DFT results

At the r2SCAN meta-GGA level, an O atom (neighbours Ga at 1.87 Å (which has 4 O), In at 2.12 Å (5 O), In at 2.13 Å (4 O); 2.33 Å from the defect) at an O vacancy (charge +1; the missing O was bonded to 2 In and 1 Ga; nearest metals Ga at 1.7 Å, In at 1.9 Å, In at 2.7 Å, Ga at 3.1 Å and Ga at 3.2 Å) in amorphous In-Ga-O with In:Ga = 1:1 (remark: a learned potential made the glass; this form is never the stable one in HSE06) shows a s contribution to the local spin moment in the PAW sphere of 0.005 electrons and a np↑ − np↓ within the atomic PAW sphere of 0.062 electrons.